DFT results

[PET-OMAD-S (machine-learned potential)] ordered Ba0.5Sr0.5HfO3 (space group P4/mmm), biaxially strained by +1% in the (110) plane: energy difference ΔE with respect to the unstrained lattice = 2.776 meV per atom, half-trace of the in-plane stress tensor (compression negative) = 3.112 GPa